Crystal & Space group & Case & Functional & Result \\
\hline
NaMn₃O₆ & C2/m & - & HISS & net magnetization 0.80 μB per atom \\
Pd6CuIn5 & C2/m & neutral In vacancy (site 1 of 3), 24-atom cell & HSE06 & mean density of states in a window of roughly ±0.4 eV centred on E_F 0.293 states/eV per atom \\
KLi₂AsBr₆ & R3̄ & - & HSE06 & computed direct band gap 4.094 eV \\
Y₂CrMoCSi₂ & Cm & (010)-oriented surface, thickness t = 9.3 Å & optPBE-vdW & mean density of states in a window of roughly ±0.2 eV centred on E_F 0.574 states/eV per atom \\